First-principles data

Pt(PF3) adsorbed on Si-terminated PtSi(011) (axes b < a < c) carrying 10.1 preadsorbed Si per nm², 1.58 nm² cell by rev-vdW-DF2 -> shortest adsorbate-to-substrate Pt–Si bond distance 2.38 Å, shortest adsorbate-surface Pt-Pt bond length 2.96 Å, Pt–P bond distance in the adsorbate 2.23 Å, F–P bond distance in the adsorbate 1.58 Å